DFT results

ordered Na0.5Li0.5BaF3 (Fm-3m) / r2SCAN, of the electrons alone, at long wavelengths / index of refraction 1.562 / birefringence Δn 0.000